Simulation summary

Crystal & Space group & System & Theory & Remark & Result & observed \\
\hline
hcp Mg & P63/mmc & +3% biaxial strain in the (0001) plane, other dimensions held & DFT-LDA & without LO-TO splitting & highest zone-center phonon frequency 243 cm⁻¹ & unstrained Mg (hcp, P63/mmc): highest zone-centre phonon 7.23 THz (290 K, Γ3+ mode, from force-constant fit to measured phonon data) \\
V4Pd & Fmmm & at 8 GPa & MEAM (force field) & - & volume 13.5 Å³ per atom & - \\
FePtCuNi2 & Cm & R3m order with 40% unlike pairs & PBEsol+DMFT & - & largest lasting moment of a d shell in the paramagnet 2.361 μB; largest instantaneous moment of a d shell 2.662 μB & - \\
Pb3Zn5S6Te2 & P3m1 & - & r2SCAN+rVV10+SOC & - & formation energy -0.59 eV per atom & - \\
beta-nickel monoaluminide & - & - & PET-OMat-S (machine-learned potential) & - & longitudinal speed of sound in a polycrystal 6.571 km/s; transverse speed of sound in a polycrystal 3.523 km/s; elastic Debye temperature 511.4 K & - \\
zinc-blende ZnTe & - & - & HSE & - & calculated band gap 2.15 eV & band gap 2.3 eV (zincblende) \\
monoclinic MoSn2S5Se & Cm & - & TM & doubtful: it includes the strain energy of another functional's geometry & formation energy -0.50 eV per atom & - \\
rhombohedral In3Ga4P3Sb4 & R3m & +0.75% uniaxial strain along [0001] & PET-MAD-S 1.6 (machine-learned potential) & - & energy relative to the unstrained cell 0.474 meV/atom; uniaxial stress, positive in tension 0.734 GPa & - \\
orthorhombic arsenic monosulfide & Cmc21 & - & PET-OMat-S (machine-learned potential) & doubtful: it includes the strain energy of another functional's geometry & formation energy 0.14 eV per atom & AsS (realgar, P21/c): formation enthalpy -0.18177 eV/atom (298 K) \\
monoclinic Ga4Al2AsSb5 & C2 & - & MACE-MPA-0 (machine-learned potential) & - & shear modulus (Hill average) 26.38 GPa; Young's modulus (Hill average) 67.53 GPa; Poisson's ratio (Hill average) 0.280; Vickers hardness (empirical estimate) 3.983 GPa; longitudinal speed of sound in a polycrystal 4.196 km/s; transverse speed of sound in a polycrystal 2.319 km/s & - \\
Pb3SnSSe3 & Cm & - & TM & doubtful: it includes the strain energy of another functional's geometry & formation energy -0.54 eV per atom & - \\
tetragonal FeAg8 & I4/mmm & - & r²SCAN & - & calculated band gap 0.00 eV & - \\
tetragonal TiMn2Fe5 & I4/mmm & at 5 GPa & DFT-LDA & - & net magnetic moment 0.33 μB per atom & - \\
Sc2Rh6B & Fm-3m & - & PET-MAD-S 1.6 (machine-learned potential) & without LO-TO splitting & highest zone-center phonon frequency 611 cm⁻¹ & - \\
Sc2In3Ga2N7 & I4mm & - & r²SCAN & - & calculated band gap 0.46 eV & - \\
tetragonal magnesium molybdate & I41/a & - & r²SCAN & without LO-TO splitting & highest zone-center phonon frequency 869 cm⁻¹ & - \\